compound; system; functional; remark; ΔG‡(TS1) vs. separated reactants (Si–O formation + H transfer, 25 °C) [kJ mol⁻¹]
oxidation of the Si-Si bond in the silicon cluster model Si(SiH3)2(OH)-SiH3 by H2O2 in aqueous solution; 3 additional explicit water molecules, 1 M etchant, stepwise oxidation; LC-ωPBE-D3(BJ)/SMD//B3LYP-D4; "this method missed its lab check; in ωB97M-V/SMD it lies below a neighboring minimum, so is no barrier from that side"; 82.2